Within optB88-vdW//rev-vdW-DF2, the reaction Ru(acac)2* → Ru(acac)* + acac* on Ru(0001) (acac: acetylacetonate) (remark: the same calculation in rev-vdW-DF2 missed its lab check) is found to have an activation barrier relative to the adsorbed reactant of 0.77 eV. Within optB88-vdW//rev-vdW-DF2, the reaction CHCHCHCH(C)O* → CHCCHCH(C)O* + H* on Mo(111) (remark: the same calculation in rev-vdW-DF2 missed its lab check) is found to have an activation barrier relative to the adsorbed reactant of 0.92 eV.